{"formula": "magnesium at the Σ9 (221)[1-10] symmetric tilt grain boundary in fcc rhodium", "case": "most open Rh substitutional site, solute coverage 1/0.87 nm⁻²", "xc": "r²SCAN", "remark": "this method missed its lab check", "E_seg vs. substitutional solute in bulk Rh (E_seg < 0: segregation favored) [eV]": -0.11}